Simulation summary

At the PBE level, HfWN₂ (No. 156) shows a DOS near EF (about ±0.2 eV) of 0.252 states/eV per atom and a mean magnitude of the group velocity on the Fermi surface of 2.303 10⁵ m/s.
According to GFN1-xTB (tight binding), Ge₅Si₃ (No. 156) (-2.4% uniaxial strain along [11-20]) (remark: without LO-TO splitting) has a highest Γ-point phonon frequency of 443 cm^-1.
At the PET-OMAD-S (machine-learned potential) level, orthorhombic MgGeN2 (Pna21) (-0.75% biaxial strain in the (001) plane) shows a volume of 11.7 Å³ per atom.
According to PBEsol, RhCu₃ (No. 67) (at 6 GPa) has a volume of 12.0 Å³ per atom.